{"formula": "Sc3In2N5", "sg": "I4/mmm", "case": "+0.75% uniaxial strain along [001]", "xc": "DFT (PBE)", "computed VBM–CBM gap [eV]": 0.50}
{"formula": "D022 Al3Ti", "case": "biaxially strained by -1.5% in the (001) plane", "xc": "MACE-MPA-0 (machine-learned potential)", "strain energy per atom [meV atom⁻¹]": 6.581, "average in-plane normal stress (+ tensile, − compressive) [GPa]": -4.703}